Calculated properties

| compound | space group | case | functional | remark | result |
|---|---|---|---|---|---|
| CoNiSi2 | Pmn2_1, no. 31 | (100) plane strained biaxially by -0.5% | GGA-PBEsol | - | density of states within about 0.2 eV of the Fermi energy 0.354 states/eV per atom |
| Ag2PbGeO4 | P-3m1 | at 2 GPa | r²SCAN | - | density of states within about 0.2 eV of the Fermi energy 0.359 states/eV per atom |
| rutile-type ruthenium oxide | - | - | LDA (VWN) | - | density of states within about 0.2 eV of the Fermi energy 0.567 states/eV per atom |
| Fe2Co7Pd | P3m1, no. 156 | - | r²SCAN | - | density of states within about 0.2 eV of the Fermi energy 0.802 states/eV per atom; spin polarization near E_F -67.02 %; maximum spin magnetic moment on a single atom 2.822 μ_B |
| La2TiFeO6 | Fm-3m | - | GGA-PBEsol | - | density of states within about 0.2 eV of the Fermi energy 0.274 states/eV per atom; spin polarization near E_F -99.85 %; maximum spin magnetic moment on a single atom 3.608 μ_B |
| rutile-type tantalum dioxide | - | - | r²SCAN | - | density of states within about 0.2 eV of the Fermi energy 0.351 states/eV per atom |
| PbSiCSn | R3m, no. 160 | constrained to the GeSiCSn lattice | GGA-PBE | - | density of states within about 0.2 eV of the Fermi energy 0.281 states/eV per atom |
| indium(III) phosphide | P4/mmm, no. 123 | - | PBE+SOC | doubtful | density of states within about 0.2 eV of the Fermi energy 0.519 states/eV per atom; mean carrier speed at the Fermi energy 10.42 10⁵ m/s |